Calculated properties

Calculations on the sulfur–boron complex (S_O–B_Si) in quartz (silicon dioxide) (#154) (charge +2, spin 1/2, about C1 symmetry, nucleus: S with 1 O at 1.58 Å and 1 Si at 2.36 Å, part of the defect and with the most spin) with r2SCAN on HSE06 geometries (remark: the sign means little, as η is near 1) yield an e²Qq/h of ³³S of -36.3 MHz.

With LAK on r2SCAN geometries, we obtain for an O atom (bonded to 1 In and 2 Ga at 1.86 to 2.24 Å) in amorphous 2:3:1 indium-gallium-zinc oxide (defect-free, quenched sample 6) (remark: such values missed their lab check; a learned potential made the glass; the sign means little, as η is near 1) a ¹⁷O NMR quadrupolar coupling parameter C_Q of 5.96 MHz.

Calculations on the bismuth–arsenic complex (Bi_Ge–As_Ge) in diamond-cubic germanium (net spin 0 μB at charge +2 and 1 μB at charge +1) with DD-r2SCAN (remark: one charge is never the lowest (negative U); the pair isn't bound at some charges; such values missed their lab check) yield a reorganisation energy λ for q = +2, starting at the q = +1 equilibrium geometry of 0.12 eV, a S (q = +2, from the q = +1 geometry) of 10, an effective mode energy in charge state +2, one-dimensional +2/+1 configuration coordinate of 12 meV, an effective mode energy in charge state +1, one-dimensional +2/+1 configuration coordinate of 9 meV and a PL FWHM (0 K, hole capture, initial charge +1) of 0.10 eV.

Calculations on cleavage through a sheet of Sn on Ru sites in the (0001) plane of hexagonal Ru (ruthenium metal) (#194) (3.95 Sn per nm² or 1 per 4 primitive cells of the plane, neutral cell, cut between atomic planes 2.13 Å apart) with DFT-r2SCAN (remark: not checked against measurements; r2SCAN probably overstates the clean faces' magnetism) yield a change in unrelaxed cleavage energy per Sn atom with respect to the pristine crystal of -1.96 eV, a σ_max of the rigid traction–separation curve of 33.0 GPa and a relative change in peak traction with respect to the pure crystal of -16.8 %.

With r2SCAN ΔSCF on r2SCAN+rVV10 geometries, we obtain for an N atom (bonded to 2 C and Hf) of intact adsorbed Hf(NEtMe)4 on bare TiN(100) (coverage 0.56 per nm²) (remark: its lab check passed, but had no case like this; the hole is probably overscreened in this small cell; a charge-transfer final state, so the main line may lie higher) a binding energy of the N 1s photoemission line (zero at the Fermi level, calibrated using one measured line) of 398.70 eV, a ΔEB(N 1s) relative to the substrate line of 1.49 eV and a ΔBE_final(N 1s) vs. substrate peak of 1.55 eV.

With transition-state theory with Eckart tunneling on PW6B95-D3(BJ)//ωB97X-D3(BJ), we obtain for the gas-phase silylation Ti(CH3)2Cp2 + SiH4 → Ti(SiH3)(CH3)Cp2 + CH4 (remark: not checked against measurements) a log10 k at 100 °C (high-pressure limit, k in cm³ molecule⁻¹ s⁻¹) of -28.9, a log10 k at 200 °C (high-pressure limit, k in cm³ molecule⁻¹ s⁻¹) of -25.9, a log10 k at 300 °C (high-pressure limit, k in cm³ molecule⁻¹ s⁻¹) of -23.9 and a log10 k at 400 °C (high-pressure limit, k in cm³ molecule⁻¹ s⁻¹) of -22.5.

With DFT-HSE06, we obtain for oxygen interstitial near the heterointerface of an amorphous HfO2 film on amorphous InGaZn4O7 (0.5 Å into the amorphous InGaZn4O7 from interface 1, bonded to 2 O at charge +2, bonded to 2 Hf + 1 Zn at charge -2) (remark: one site in one model; the defect moves or rebonds away from this site; its depth differs with its charge; this method missed its lab check; includes rebonding) a 1D configuration coordinate offset ΔQ, charge states +2/0 of 22.0 amu^½ Å.

Calculations on an MFM capacitor at V = 0 (film: Pca21 Hf0.5Zr0.5O2 (001), both electrodes: RuO2 (100) with O termination) (8 cation planes thick, ordered alloy, rutile RuO2 strained to fit the film, abrupt single-domain model, polarization counted from cubic fluorite, with 1/2 H added for each outermost cation at its top interface, polarized away from the top interface) with r2SCAN+rVV10 (remark: not checked against measurements; sensitive to spin) yield a through-thickness electric field in the film (positive along P, negative against it) of -6.4 MV/cm.

Calculations on the reaction O-SnCl3* + H2O → O-SnCl2(OH)* + HCl (co-reactant's ligand exchange; following O-H* + SnCl4 → O-SnCl3* + HCl; the grafted Sn is bonded to one O and one OH of the surface) on non-crystalline InGaZnO4 bearing 6.9 surface OH groups per nm² (1.16 nm² cell) with RPBE//r2SCAN+rVV10 (remark: not checked against measurements; one patch of a glass that a learned potential made) yield a reaction energy after byproduct desorption, relative to the separated reactants of 0.47 eV.

Calculations on interstitial Pt in zinc-blende GaP (F-43m) (with the pure elements as reservoirs) with DFT-HSE06 (remark: a lower state may be missing; a hybrid suits this metal reservoir poorly; not checked against measurements) yield an E_form (EF at midgap) of 1.79 eV, a favored charge state for the Fermi level at the gap center of 0.00 e, a defect formation energy ΔHD,q (q = +2, EF = EV) of 1.38 eV, a defect formation energy ΔHD,q (q = +1, EF = EV) of 1.42 eV and a defect formation energy ΔHD,q (q = 0, EF = EV) of 1.79 eV.

With rev-vdW-DF2, we obtain for an ordered monolayer of the carboxylic acid C8H8O2 (R-COOH → RCOO* + H*, R = benzyl, H* on a surface anion) on (001) face of bare monoclinic HfO2 (3.79 molecules per nm², 2 per cell) (remark: this kind of calculation missed its lab check; includes a rearrangement of the surface) a monolayer thickness (top atom of the uncoated surface to top atom of the molecules, excluding H) of 5.5 Å.

With rev-vdW-DF2, we obtain for an ordered monolayer of the alcohol C10H5F17O (R-OH → RO* + H*, R = 1H,1H,2H,2H-perfluorodecyl, H* on a surface anion) on bare MgO(100) (3.79 molecules per nm², 2 per cell) (remark: this kind of calculation missed its lab check; protons moved, so the layer isn't quite the equation's product) a monolayer thickness (top atom of the uncoated surface to top atom of the molecules, excluding H) of 14.5 Å.